Computed values

| formula | space group | method | computed electronic band gap [eV] |
|---|---|---|---|
| PuGeON | Pmmn | DFT-r2SCAN | 0.00 |